Within PBE0-D3(BJ)//ωB97X-D3(BJ), gaseous HfH3(SH) (name: trihydrido(sulfanyl)hafnium) (remark: not checked against measurements) is found to have a vertical IE of 10.18 eV, an AIE (cation rearranges) of 8.69 eV, an electron affinity (vertical) of 0.46 eV, an AEA of 0.79 eV and an anion vertical detachment energy of 1.14 eV.
Within PBE0-D3(BJ)//ωB97X-D3(BJ), gaseous SnF2Br (name: bromodifluorotin) (remark: not checked against measurements) is found to have a vertical IE of 10.22 eV, an adiabatic IE of 9.31 eV, an electron affinity (vertical) of 3.32 eV, an AEA of 3.98 eV and an anion vertical detachment energy of 4.37 eV.
gaseous Ta(O)H(OiPr)2 (name: hydridodiisopropoxooxotantalum) was studied in B2GP-PLYP-D3(BJ)//ωB97X-D3(BJ) (remark: not checked against measurements), where its vertical IE equals 10.26 eV and its AIE (cation rearranges) equals 7.34 eV.
gaseous Si(NMe2)2 (name: bis(dimethylamido)silicon) was studied in B2GP-PLYP-D3(BJ)//ωB97X-D3(BJ) (remark: not checked against measurements), where its vertical IE equals 7.69 eV and its adiabatic IE equals 7.38 eV.
gaseous Co(NMe2) (name: (dimethylamido)cobalt) was studied in PBE0-D3(BJ)//ωB97X-D3(BJ) (remark: not checked against measurements; a ground state's spin is unsure; an electronic state is unsure; not a one-electron transition, so may not be a spectrum's first strong band), where its vertical IE equals 6.61 eV.
gaseous ClNO (name: nitrosyl chloride) was studied in CCSD(T)//ωB97X-D3(BJ) (remark: not checked against measurements), where its vertical IE equals 11.30 eV, its adiabatic ionization potential (cation consists of loosely bound fragments) equals 10.48 eV, its electron affinity (vertical) equals 0.98 eV, its AEA (anion consists of loosely bound fragments) equals 2.15 eV and its VDE (fragmented anion, loosely held together) equals 3.45 eV.
Within ωB97M-V//ωB97X-D3(BJ), gaseous ICl (name: iodine monochloride) (remark: not checked against measurements) is found to have a vertical IE of 9.99 eV, an adiabatic IE of 9.95 eV, an electron affinity (vertical) of 1.25 eV, an AEA of 2.49 eV and an anion vertical detachment energy of 3.54 eV.
Within r2SCAN-D4//ωB97X-D3(BJ), gaseous As(OH) (name: hydroxoarsenic) (remark: not checked against measurements) is found to have a vertical IE of 8.66 eV, an adiabatic IE of 8.53 eV, an electron affinity (vertical) of 0.64 eV, an AEA of 0.76 eV and an anion vertical detachment energy of 0.84 eV.